{"compound": "NH* → H* + N* on Ru/Si-terminated CsCl-type RuSi(110)", "method": "harmonic transition-state theory on r2SCAN+rVV10//rev-vdW-DF2", "remark": "the same calculation in rev-vdW-DF2 missed its lab check on barriers", "log₁₀ of the forward rate constant kf (s⁻¹) at 200 °C": -1.2, "log₁₀ of the forward rate constant kf (s⁻¹) at 300 °C": 1.4, "log₁₀ of the forward rate constant kf (s⁻¹) at 400 °C": 3.2, "log10(k_rev/s⁻¹) at 300 °C, per site at unit coverages": 5.8}
{"compound": "cyclo[CH2CH2CH2CHCH]_ads → cyclo[CH2CH2CHCHCH]_ads + H_ads at the molybdenum (321) surface", "method": "harmonic transition-state theory on optB88-vdW//rev-vdW-DF2", "remark": "the same calculation in rev-vdW-DF2 missed its lab check on barriers", "log₁₀ of the forward rate constant kf (s⁻¹) at 200 °C": 9.2, "log₁₀ of the forward rate constant kf (s⁻¹) at 300 °C": 9.7, "log₁₀ of the forward rate constant kf (s⁻¹) at 400 °C": 10.1, "log10(k_rev/s⁻¹) at 300 °C, per site at unit coverages": 3.7, "log10 of the probability of reaction per surface impingement from the gas at 300 °C": 0.0}
{"compound": "TiF4* + H* → TiF3* + HF* on Si-terminated C54-TiSi2(111)", "method": "harmonic transition-state theory on RPBE//rev-vdW-DF2", "remark": "the saddle is only one stage's, and another may be higher; DFT didn't follow the whole path", "lg(kf/s⁻¹) at 200 °C, site-normalised, unit coverages": -5.6, "lg(kf/s⁻¹) at 300 °C, site-normalised, unit coverages": -2.4, "lg(kf/s⁻¹) at 400 °C, site-normalised, unit coverages": -0.2, "log10(k_rev/s⁻¹) at 300 °C, per site at unit coverages": 7.0}
{"compound": "the reaction Hf(NH2)* → Hf(NH)* + H* on Hf/N-terminated HfN(100)", "method": "harmonic transition-state theory on RPBE//rev-vdW-DF2", "remark": "the program warned about an electronic state; the barrier may be too low, as DFT didn't follow the whole path", "log₁₀ of the forward rate constant kf (s⁻¹) at 200 °C": 5.7, "log₁₀ of the forward rate constant kf (s⁻¹) at 300 °C": 7.0, "log₁₀ of the forward rate constant kf (s⁻¹) at 400 °C": 7.9, "log10(k_rev/s⁻¹) at 300 °C, per site at unit coverages": 0.2}
{"compound": "N(CH3)2* → CH3NCH2* + H* on the Al-terminated RuAl(100) surface", "method": "harmonic transition-state theory on rev-vdW-DF2", "remark": "this method missed its lab check on barriers", "log₁₀ of the forward rate constant kf (s⁻¹) at 200 °C": 2.4, "log₁₀ of the forward rate constant kf (s⁻¹) at 300 °C": 4.4, "log₁₀ of the forward rate constant kf (s⁻¹) at 400 °C": 5.7, "log10(k_rev/s⁻¹) at 300 °C, per site at unit coverages": 7.1}
{"compound": "dissociation of adsorbed AlH3Br into adsorbed AlH2Br and H on the Al/Sc-terminated Al3Sc(111) surface", "method": "harmonic transition-state theory on optB88-vdW//rev-vdW-DF2", "remark": "the same calculation in rev-vdW-DF2 missed its lab check on barriers; the saddle has no imaginary mode on a rigid slab; the saddle is mainly another motion than the bond's breaking", "log₁₀ of the forward rate constant kf (s⁻¹) at 200 °C": 11.2, "log₁₀ of the forward rate constant kf (s⁻¹) at 300 °C": 11.3, "log₁₀ of the forward rate constant kf (s⁻¹) at 400 °C": 11.3, "log10(k_rev/s⁻¹) at 300 °C, per site at unit coverages": 7.8}
{"compound": "reaction Rh(acac)(cod)* → Rh(cod)* + acac* on Rh(111) precovered with 1.3 acac per nm²", "system": "1.57 nm² cell, acac: acetylacetonate, cod: 1,5-cyclooctadiene", "method": "harmonic transition-state theory on RPBE//rev-vdW-DF2", "remark": "may be too fast, as any rise to the separated fragments isn't counted; the reactant is unbound in this method, so this means little", "log₁₀ of the forward rate constant kf (s⁻¹) at 200 °C": 12.4, "log₁₀ of the forward rate constant kf (s⁻¹) at 300 °C": 12.7, "log₁₀ of the forward rate constant kf (s⁻¹) at 400 °C": 12.8}
{"compound": "BHN(C(CH3)(NCH3))(CH3)* → Me-amd* + BH* on the Ru(0001) surface", "system": "Me-amd: N,N'-dimethylacetamidinate", "method": "harmonic transition-state theory on r2SCAN+rVV10//rev-vdW-DF2", "remark": "the same calculation in rev-vdW-DF2 missed its lab check on barriers", "log₁₀ of the forward rate constant kf (s⁻¹) at 200 °C": 2.3, "log₁₀ of the forward rate constant kf (s⁻¹) at 300 °C": 4.4, "log₁₀ of the forward rate constant kf (s⁻¹) at 400 °C": 6.0, "log10(k_rev/s⁻¹) at 300 °C, per site at unit coverages": 7.9}